Calculated properties

compound & space group & functional & remark & formation energy [eV/atom] & expt. \\
\hline
trigonal Pt9Al2In & P-3m1, trigonal & GGA-PBEsol & - & -0.58 & - \\
rhombohedral GaAlSb2S6 & R3m, rhombohedral & PET-OMAD-S+D3(BJ) (machine-learned potential) & - & -0.64 & - \\
tetragonal MgSnBi2 & I-42d, tetragonal & r2SCAN+rVV10 & - & -0.03 & - \\
rhombohedral Pb5Se4Te & R-3m, rhombohedral & HSE06 hybrid DFT & - & -0.58 & - \\
tetragonal Li2CoSnS4 & I-42m, tetragonal & AM05 & doubtful: it includes the strain energy of another functional's geometry & -0.61 & - \\
orthorhombic MgZn2S3 & Imm2, orthorhombic & r2SCAN+D3(BJ)-ATM & - & -1.25 & - \\
tetragonal AgInTe2 & P-4m2, tetragonal & GGA-PBEsol & - & -0.21 & AgInTe2 (I-42d): formation enthalpy -123 kJ/mol \\
monoclinic K2Li2ThS4 & C2/m, monoclinic & optB86b-vdW & - & -1.73 & - \\
rhombohedral Al2B & R-3m, rhombohedral & GGA-PBEsol & - & 0.00 & - \\
Ge4SnSSe4 & R3m & SOGGA11 & - & -0.21 & - \\
orthorhombic Ra3SrTe4 & Cmmm, orthorhombic & DFT-LDA & - & -1.67 & - \\
rhombohedral SnGe3SeTe3 & R3m, rhombohedral & GGA-PBEsol & - & -0.16 & - \\
orthorhombic Li2TlCl3 & Immm, orthorhombic & GGA-PBEsol & - & -1.56 & - \\
PdNiSi2 & Pmm2 & BLYP & - & -0.19 & - \\
Ta4W5 & P-3m1 & AM05 & - & -0.11 & - \\
monoclinic BaSr2CaTe4 & P2/m, monoclinic & GGA-PBEsol & - & -1.71 & - \\
tetragonal AuAgCu2 & P4/mmm, tetragonal & PET-OMAD-S (machine-learned potential) & - & 0.00 & - \\
BaS2 & Immm & HSE06 hybrid DFT & - & -1.56 & - \\
rhombohedral NaInS2 & R3m, rhombohedral & r2SCAN meta-GGA & - & -1.08 & - \\
tetragonal Sc2TiPtN & P4/mmm, tetragonal & GGA-PBEsol & - & -1.29 & - \\
orthorhombic Y2AgSn & Amm2, orthorhombic & MS-PBEl & - & -0.64 & - \\
SrCaSb2O4Cl2 & Amm2 & MACE-MPA-0+D3(BJ) (machine-learned potential) & - & -2.34 & - \\
trigonal Sb5AlN3P3 & P3m1, trigonal & r2SCAN meta-GGA & - & 0.26 & - \\
monoclinic MgHgSe2 & Cm, monoclinic & GGA-PBEsol & - & -0.70 & - \\